First-principles data

NbBr2I2 (space group Immm), Se substituting for I (site 1 of 2), 1 in 16 | LDA (remark: doubtful) | calculated largest energy gap near the Fermi level 0.360 eV
InAt3 (space group C2/m), sheet, 2 layers | r2SCAN+SOC | electron affinity χ 4.17 eV